When the tetragonal ZnNbSc2 (110) surface in P4/mmm (6.5 Å thick film) is calculated with PBEsol, the surface formation energy is 1.4 J m⁻².